First-principles data

Interstitial O in wurtzite ZnO (P63mc) (charge +1, spin 1/2, about C1 symmetry, nucleus: Zn with 4 O at 1.91 to 2.07 Å, 2.07 Å from the atom with the most spin) was studied in r²SCAN on HSE06 geometries (remark: the isotropic part lacks core polarization), where its ⁶⁷Zn isotropic hyperfine interaction A_iso equals -10.2 MHz and its axial hyperfine parameter b(⁶⁷Zn) (where A∥ = a + 2b) equals 2.66 MHz.